Computed values

Formula & Case & Functional & Remark & Result \\
\hline
amorphous oxide with a metal composition of In:Ga:Zn = 1:1:2 & Ga atom (bonded to 4 O at 1.83 to 1.88 Å), non-defective cell, melt-quench realization 5 & r²SCAN & such values missed their lab check; a learned potential made the glass & ⁷¹Ga quadrupole coupling constant (C_Q) -9.4 MHz; ηQ 0.61 \\
amorphous oxide with a metal composition of In:Ga:Zn = 1:3:6 & Ga atom (bonded to 4 O; 3.23 Å from the defect) at an O vacancy (charge 0; the missing O was bonded to 1 Ga and 3 Zn; nearest metals Zn at 2.1 Å, Zn at 2.1 Å, Zn at 2.5 Å, Ga at 2.6 Å and Ga at 3.1 Å) & HSE06 on r2SCAN geometries & such values missed their lab check; a learned potential made the glass & ⁷¹Ga quadrupole coupling constant (C_Q) 15.1 MHz \\
a-InGaZnO4 model prepared by cooling at 3 K/ps & Ga atom (bonded to 4 O; 2.96 Å from the defect) at an O vacancy holding one H (charge -1; as H on metal; the missing O was bonded to 1 Ga and 2 Zn; nearest metals Ga at 1.8 Å, Zn at 2.0 Å, Zn at 2.7 Å, Ga at 3.0 Å and Ga at 3.3 Å) & r²SCAN & such values missed their lab check; a learned potential made the glass; metals trap two of the electrons, and in HSE06 such forms are almost never as stable as charge +1; includes a lasting rearrangement of the glass & ⁷¹Ga quadrupole coupling constant (C_Q) 14.6 MHz; ηQ 0.76 \\
a-In-Ga-O (cation ratio In:Ga = 1:2) & Ga atom (bonded to 5 O at 1.90 to 2.00 Å), non-defective cell, melt-quench realization 2 & r2SCAN with semicore states & such values missed their lab check; a learned potential made the glass; the sign means little, as η is near 1 & ⁷¹Ga quadrupole coupling constant (C_Q) 17.4 MHz \\
a-Ga-Zn-O (cation ratio Ga:Zn = 5:1) & Ga atom (with a share of the trapped electrons; neighbours O at 1.92, 1.97 and 1.98 Å; nearest metal Ga at 2.54 Å; 2.86 Å from the defect) at interstitial H (charge -1; as a hydroxyl; nearest metals Zn at 2.4 Å, Ga at 2.4 Å, Ga at 2.9 Å, Ga at 3.1 Å and Ga at 3.6 Å) & HSE06 on r2SCAN geometries & such values missed their lab check; a learned potential made the glass; metals trap two of the electrons, and in HSE06 such forms are almost never as stable as charge +1; includes a lasting rearrangement of the glass & ⁷¹Ga quadrupole coupling constant (C_Q) -28.7 MHz; ηQ 0.69 \\
amorphous oxide with a metal composition of In:Ga:Zn = 4:2:3 & Ga atom (bonded to 4 O; 2.82 Å from the defect) at interstitial H (charge +1; as a hydroxyl; nearest metals Ga at 2.3 Å, Zn at 2.4 Å, Ga at 2.8 Å, In at 3.1 Å and Zn at 3.2 Å) & r²SCAN & such values missed their lab check; a learned potential made the glass & ⁷¹Ga quadrupole coupling constant (C_Q) 18.0 MHz; ηQ 0.48 \\
Ga2O3 in the amorphous phase & Ga atom (bonded to 4 O; 3.98 Å from the defect) at interstitial H (charge -1; as H on metal; nearest metals Ga at 1.6 Å, Ga at 2.2 Å, Ga at 2.5 Å, Ga at 2.6 Å and Ga at 3.2 Å) & r²SCAN & such values missed their lab check; a learned potential made the glass; usually not the lowest form at this charge; includes a lasting rearrangement of the glass & ⁷¹Ga quadrupole coupling constant (C_Q) 26.1 MHz; ηQ 0.87 \\
a-In-Ga-O (cation ratio In:Ga = 1:1) & Ga atom (bonded to 6 O at 1.91 to 2.12 Å), non-defective cell, melt-quench realization 2 & HSE06 on r2SCAN geometries & such values missed their lab check; a learned potential made the glass & ⁷¹Ga quadrupole coupling constant (C_Q) 7.8 MHz \\
amorphous oxide with a metal composition of In:Ga:Zn = 1:3:2 & Ga atom (bonded to 4 O at 1.83 to 1.87 Å), non-defective cell, melt-quench realization 4 & r2SCAN with semicore states & such values missed their lab check; a learned potential made the glass & ⁷¹Ga quadrupole coupling constant (C_Q) -14.0 MHz \\
amorphous oxide with a metal composition of In:Ga:Zn = 2:3:1 & Ga atom (neighbours O at 1.82, 1.84, 1.86 and 1.89 Å; nearest metal Zn at 2.87 Å; 2.94 Å from the defect) at interstitial H (charge +1; as a hydroxyl; nearest metals Ga at 2.4 Å, Ga at 2.7 Å, In at 2.7 Å, Zn at 2.8 Å and Ga at 2.9 Å) & HSE06 on r2SCAN geometries & such values missed their lab check; a learned potential made the glass & ⁷¹Ga quadrupole coupling constant (C_Q) 19.0 MHz; ηQ 0.78 \\
amorphous oxide with a metal composition of In:Ga:Zn = 2:1:3 & Ga atom (bonded to 4 O; 3.44 Å from the defect) at an O vacancy (charge +2; the missing O was bonded to 1 In, 1 Ga and 2 Zn; nearest metals Zn at 2.1 Å, Zn at 2.2 Å, In at 2.4 Å, Ga at 2.5 Å and In at 3.0 Å) & LAK on r2SCAN geometries & such values missed their lab check; a learned potential made the glass & ⁷¹Ga quadrupole coupling constant (C_Q) 24.3 MHz \\
a-Ga-Zn-O (cation ratio Ga:Zn = 1:5) & Ga atom (neighbours O at 1.81, 1.83 and 1.91 Å; H at 1.59 Å; nearest metal Zn at 2.87 Å; 1.59 Å from the defect) at an O vacancy holding one H (charge +1; as H on metal; the missing O was bonded to 2 Ga and 1 Zn; nearest metals Ga at 1.7 Å, Zn at 1.8 Å, Ga at 3.0 Å, Zn at 3.5 Å and Zn at 3.5 Å) & r²SCAN & such values missed their lab check; a learned potential made the glass; includes a lasting rearrangement of the glass & ⁷¹Ga quadrupole coupling constant (C_Q) 19.1 MHz; ηQ 0.29 \\